First-principles data

- Na10H(CH3)(CN2)4 [P-1]: G₀W₀@r²SCAN, before the exciton calculated E<sub>g</sub> (G0W0, no excitonic correction) 6.46 eV
- tetragonal Mg3 N4 W1 [I-42m]: G₀W₀@r²SCAN, before the exciton calculated E<sub>g</sub> (G0W0, no excitonic correction) 4.66 eV
- tetragonal Al1 O4 Sb1 [I4<sub>1</sub>md]: G₀W₀@r²SCAN, before the exciton calculated E<sub>g</sub> (G0W0, no excitonic correction) 4.35 eV
- orthorhombic Ca1 Mg2 N6 Zr3 [Fddd]: G₀W₀@r²SCAN, before the exciton calculated E<sub>g</sub> (G0W0, no excitonic correction) 1.39 eV
- Sn2(AsO4)(PO4)(OH)2·2H2O [P1]: G₀W₀@r²SCAN, before the exciton calculated E<sub>g</sub> (G0W0, no excitonic correction) 6.78 eV
- triclinic Nd1 O6 Sb1 Ti1 [P-1]: G₀W₀@r²SCAN, before the exciton (remark: 4f levels left out) calculated E<sub>g</sub> (G0W0, no excitonic correction) 4.72 eV
- PbSn3O8 [Cmmm]: G₀W₀@r²SCAN, before the exciton calculated E<sub>g</sub> (G0W0, no excitonic correction) 2.12 eV
- orthorhombic I2 Te1 W2 [Cmcm]: G₀W₀@r²SCAN, before the exciton calculated E<sub>g</sub> (G0W0, no excitonic correction) 1.10 eV